Calculated properties

compound & theory & remark & result \\
\hline
ZrO$_2$–Al$_3$Be interface & r2SCAN meta-GGA & a learned potential made the glass; this method failed a lab check: effective work function on HfO₂ & WF_eff 3.69 eV \\
HfO$_2$–Ir$_3$Au interface & r2SCAN meta-GGA & a learned potential made the glass; this method failed a lab check: effective work function on HfO₂ & WF_eff 4.69 eV \\
Al$_2$O$_3$–Ta interface & r2SCAN meta-GGA & a learned potential made the glass; this method failed a lab check: effective work function on HfO₂ & WF_eff 3.81 eV \\
HfO$_2$–Tl$_3$Ni interface & r2SCAN meta-GGA & a learned potential made the glass; this method failed a lab check: effective work function on HfO₂ & WF_eff 3.88 eV \\
HfO$_2$–PtRu interface & r2SCAN meta-GGA & a learned potential made the glass; this method failed a lab check: effective work function on HfO₂ & WF_eff 4.77 eV \\
Al$_2$O$_3$–AlIn interface & r2SCAN meta-GGA & a learned potential made the glass; this method failed a lab check: effective work function on HfO₂ & WF_eff 3.89 eV \\
Al$_2$O$_3$–Nb$_3$Sc interface & r2SCAN meta-GGA & a learned potential made the glass; this method failed a lab check: effective work function on HfO₂ & WF_eff 3.65 eV \\
Cr3Zr on amorphous SiO2 & r2SCAN meta-GGA & a learned potential made the glass & WF_eff 3.75 eV; work function of the separated electrode 3.38 eV; unrelaxed interfacial separation energy per unit area 2.32 J m-2 \\
SiO$_2$–CoZr interface & r2SCAN meta-GGA & a learned potential made the glass & WF_eff 3.42 eV; work function of the separated electrode 3.18 eV; unrelaxed interfacial separation energy per unit area 2.06 J m-2 \\
PdTa on amorphous Al2O3 & r2SCAN meta-GGA & a learned potential made the glass; this method failed a lab check: effective work function on HfO₂ & WF_eff 4.28 eV \\
SiO$_2$–MgPt interface & r2SCAN meta-GGA & a learned potential made the glass & WF_eff 3.42 eV; work function of the separated electrode 3.46 eV; unrelaxed interfacial separation energy per unit area 1.11 J m-2 \\
Al$_2$O$_3$–GaZr interface & r2SCAN meta-GGA & a learned potential made the glass; this method failed a lab check: effective work function on HfO₂ & WF_eff 3.80 eV \\